First-principles data

A sheet of WHfTe4 was studied in LDA, where its work function equals 4.8 eV.